DFT results

## Al5Ga3P4As4 (P1), -1.5% uniaxial strain along [100]
PBEsol results
maximum first-shell As–neighbour separation r_max: 2.716 Å
mean ε_trans: 0.644 %